* added Ir atom in a-LaAlO3, charge +2, Fermi level at mid-gap, mean over cells' lowest sites: r2SCAN (remark: not checked against measurements; a learned potential made the glass) solution energy relative to bulk Ir 3.20 eV, E_sol vs. isolated Ir atom -3.91 eV
* Zr (zirconium) in P6_3/mmc, Cd impurity: RPBE on r2SCAN geometries (remark: the same calculation in r2SCAN missed its lab check on differences between solutes) equilibrium activation enthalpy of vacancy-assisted diffusion, with its most stable site as the zero of energy 2.73 eV
* HfF4(-111) surface, top Hf atom (originally bonded to 6 F) carrying 3 C2H5 (the surface has 3 F fewer), 1.78 nm² cell: r2SCAN+rVV10 net Bader charge on the Hf atom 2.40 e, total Bader charge on the ligands -1.51 e, displacement of the Hf atom away from the surface 0.26 Å, shortest Hf–surface bond length 2.21 Å, remaining back-bond count of the Hf atom to the surface 4
* cubic Y2O3 in Ia-3, F on O's site next to Hf on Y's site, charge -1, spin 1/2, on the Y site with 6 O at a mean 2.28 Å, about C1 symmetry, nucleus: Y with 6 O at 2.24 to 2.38 Å, 3.71 Å from the atom with the most spin: PBEsol on HSE06 geometries atomic spin population (Voronoi partitioning) 0.125 electrons
* an O vacancy with added N near the interface of amorphous HfO2 on monolayer MoS2, 1.1 Å into the amorphous HfO2 from interface 1: HSE06+D3(BJ) (remark: one site in one model; a metastable level; this method missed its lab check) (+2/+1) charge transition level above the VBM of monolayer MoS2 0.43 eV
* HfZrO4 in Pc, Si on Hf's site next to interstitial O, polar orthorhombic phase, Hf and Zr in alternate (001) planes, charge +1, spin 1/2, about C1 symmetry, nucleus: O with 1 Si at 1.80 Å, 2 Zr at 2.12 to 2.79 Å and 1 Hf at 2.31 Å, 2.49 Å from the atom with the most spin: HSE06 (remark: this charge is never the stable one) p-orbital spin population in the atom's PAW sphere 0.015 electrons
* polar o-ZrO2 co-doped on the cation sublattice with Ge (6.25%) and Sn (6.25%), stress-free, one quasi-random Zr28Ge2Sn2O64 cell: HSE06 (remark: the polar phase is strongly distorted) mean static k value at fixed strain 30.4, ε_11^S (static, a = long axis) 19.3, static dielectric constant along b at fixed strain 30.5, low-frequency dielectric constant along [001], the polar axis, at constant strain 41.6
* amorphous oxide of In and Zn in the atomic ratio 5:1, O atom (bonded to 3 In and 1 Zn; 2.94 Å from the defect) at interstitial H (charge -1; as a hydroxyl; nearest metals Zn at 2.4 Å, Zn at 2.4 Å, Zn at 2.5 Å, In at 2.5 Å and In at 3.1 Å): r2SCAN (remark: not checked against measurements; a learned potential made the glass; metals trap two of the electrons, and in HSE06 such forms are almost never as stable as charge +1; includes a lasting rearrangement of the glass; without the cell's charged background, about 0.2 eV higher per unit of positive charge; with the core hole its sign may differ) initial-state O 1s core-level shift (CLS) from the mean O binding energy in the defect-free film -0.11 eV, initial-state O 1s core-level shift (CLS) from the same atom's binding energy in the pristine structure 0.07 eV
* Mo3Si (trimolybdenum silicide) in Pm-3n, He_i migration: RPBE + harmonic transition-state theory on rescaled r2SCAN geometries and vibrations (remark: not checked against measurements; most of the impurity would be trapped at vacancies, so a measured diffusivity would be lower) log10 diffusivity (m²/s, T = 100 °C) -9.9, log10 diffusivity (m²/s, T = 400 °C) -8.4, log10 diffusivity (m²/s, T = 800 °C) -7.8, diffusion E_a (local Arrhenius slope, 400 °C) 0.24 eV, log10 of the diffusion pre-exponential factor D_0 (m²/s) at 400 °C -6.6
* Ni3Si (trinickel silicide) in Pm-3m, vacancy-mediated migration of Co, on Ni's site, paired with a vacancy of Ni, rich limits set by the pure elements or spontaneous vacancies, ignoring other compounds: r2SCAN (remark: this method missed its lab check; an upper bound; diffusion in real samples may be far faster) diffusion activation energy at the equilibrium vacancy concentration under Ni-rich conditions 2.69 eV, diffusion activation energy at the equilibrium vacancy concentration under Si-rich conditions 2.11 eV
* amorphous Ga2O3, reaction Ga-O + H2 → Ga-H + H-O of one molecule with one Ga-O bond, at one 1.79 Å bond picked for a low transition state, with the attacked Ga bonded to 4 O, and the leaving O to 2 Ga at an angle of 103° to the bond, with the molecule beside it, before it reacts: r2SCAN+rVV10 (remark: a learned potential made the glass; other bonds change too) Ga(attacked)–O(leaving) distance 2.07 Å, Ga(attacked)–H(attacking, from the molecule) distance 2.81 Å, H(attacking)–H(transferred) distance 0.75 Å, O(leaving)–H(transferred) distance 2.79 Å
* BH3* → BH2* + H*, Ir(111), 2.5 Me-amd nm⁻² precoverage, 1.61 nm² cell, Me-amd: N,N'-dimethylacetamidinate: RPBE//rev-vdW-DF2 (remark: no saddle was found on the path; the clean surface's cell may differ in width; the clean surface's value is doubtful; further bonds break past the saddle; the top lies below the separated reactants or products) E_max(covered) − E_max(clean) along the proposed path, each referenced to the gas 0.13 eV
* Co_3 on β-Si3N4(0001) bearing 6.0 Si-H and 6.0 NH groups per nm², lowest form found, including any reaction with the surface: r2SCAN+rVV10 (remark: this method missed its lab check; it reacts with the surface, and a lower structure may well be missing; the reference is hcp Co, though this method puts fcc lower) formation energy per metal atom (reference: bulk metal) 1.95 eV
* amorphous In-Ga-Zn-O (In:Ga:Zn = 1:3:6), Zn atom (bonded to 4 O; to 5 O without the defect; 2.43 Å from the defect) at an O vacancy (charge 0; the missing O was bonded to 3 In and 1 Zn; nearest metals In at 2.0 Å, Zn at 2.4 Å, In at 2.5 Å, In at 2.5 Å and In at 3.0 Å): r2SCAN (remark: such values missed their lab check; a learned potential made the glass; it may ionize in a larger cell) ⁶⁷Zn quadrupole coupling constant (C_Q) 21.4 MHz, EFG asymmetry parameter η 0.66
* Sb-substituted ZnSe (F-43m, 3.12% Sb occupancy on the Se site, 6.9×10²⁰ cm⁻³), periodic array of neutral dopants, at the undoped r2SCAN lattice, site symmetry -43m, no spin-orbit coupling: TASK on r2SCAN geometries (remark: not checked against measurements; another form is close in energy, and other methods may prefer it; its carriers are neither clearly free nor bound; the valence band edge is ill-defined) minority-spin VB edge shift (doped − undoped), lowest split level -0.221 eV, spectral weight of the lowest-energy component of the split valence band maximum in the minority-spin channel 56 %, ΔE_VBM (doped − undoped, 2nd-lowest sublevel, minority spin) 0.525 eV, host VBM character of the second-lowest VBM-derived minority-spin level 43 %
* the aqueous cleavage of the B-O bond of B(OH)2-OSi(OH)3 (a cluster model of borosilicate glass) by H3PO4, no further explicit waters, etchant at 1 mol/L, associative path: LC-ωPBE-D3(BJ)/SMD//B3LYP-D4 (remark: this method missed its lab check; the change with temperature is unreliable) decadic logarithm of the Eyring–Polanyi rate per bond in s⁻¹ at 80 °C with etchant at 1 mol dm⁻³ 3.9, decadic logarithm of the Eyring–Polanyi rate per bond in s⁻¹ at 160 °C with etchant at 1 mol dm⁻³ 3.9
* diffusion of the pair of substitutional P and a vacancy on Cu sites along the Σ5 (310)[001] symmetric tilt grain boundary in θ-CuAl2: PBEsol (remark: not checked against measurements; a path might leave an antisite behind; a lower path may exist) migration barrier along [1-30] 2.45 eV, lowest activation energy for migration along the boundary minus that in the bulk 0.28 eV, migration barrier in the easiest direction minus the bulk's, plus the segregation energy -0.36 eV
* Al GB diffusion in fcc Cu (along the Σ3(112)[1-10] STGB): PBEsol (remark: the same calculation in r2SCAN missed its lab check) ΔE_seg (reference: most stable solute site in bulk Cu, negative = segregation favored) -0.11 eV
* diamond(111) surface with a full monolayer of H, one per top C atom, etch step (*C)3CH + CH3(g) → (*C)3C• + CH4(g) (CH3• taking H), 0.88 nm² cell: r2SCAN+rVV10 (remark: its k-points omit Γ, so the gap may be too wide) pre-reaction highest occupied energy level of the slab with respect to vacuum -3.98 eV, E_LUMO − E_vac of the slab before reaction -0.59 eV, slab HOMO energy vs. vacuum after reaction, with any gas-phase product removed -4.11 eV
* amorphous In-Ga-Zn-O (In:Ga:Zn = 2:1:3), In atom (bonded to 5 O at 2.07 to 2.26 Å), defect-free, quenched sample 7: LAK on r2SCAN geometries (remark: such values missed their lab check, which had only other elements; a learned potential made the glass) ¹¹⁵In nuclear quadrupole coupling constant (C_Q) 173 MHz
* SiO2(101) (α-cristobalite, 4.9 single silanols/nm²), band of the bend of OH bonded to Hf and Si (the lower in wavenumber of 2 such; one mode per cell) at the reacting site after the step Ta-O-H* + HfCl4 → Ta-O-HfCl3* + HCl (earlier: TaCl5 binds at O-H and loses Cl as HCl, then H2O replaces the grafted group's Cl with OH, releasing HCl (four times)), 1.6 nm² cell: rev-vdW-DF2 (remark: not checked against measurements; the product may have lower forms; less sure, as it couples to atoms that were held) IR band intensity per simulation cell (electric field along the surface normal) 16 km/mol
* the reaction N(CH3)2* → CH3NCH2* + H* on Al-terminated Al3Ta(110) precovered with 8.6 O per nm², 1.4 nm² cell: rev-vdW-DF2 (remark: this method missed its lab check on clean surfaces' barriers; the surface itself rearranges; the layer rearranges into a lower form than its reference; the layer has a lower arrangement that the search missed; counts from the reactant's rearranged layer; the search may have missed a lower arrangement of the layer) transition-state energy relative to the adsorbed reactant 1.64 eV
* cleavage by HF2⁻ of the Si–N bond of Si(SiH3)2(NH2)–NHSiH3, a silicon-rich silicon nitride cluster, in aqueous medium, 3 further explicit waters, etchant at 1 mol/L, associative path: B3LYP-D4/C-PCM (remark: this method missed its lab check; probably overstates the barrier, as another protonated group would leave first; ωB97M-V's Si-N barriers are far below those from measured etch rates) free energy difference at 25 °C between the two points that fix the ωB97M-V barrier (upper minus lower) 57.2 kJ/mol
* single added water, H₂O or 2OH, in amorphous Ga–Zn–O (Ga:Zn = 5:1 at.), mean over sites beside voids: HISS (remark: a learned potential made the glass; not checked against measurements, and a related check on crystals missed) energy of the dissociated state (two OH groups) relative to the molecular state 0.01 eV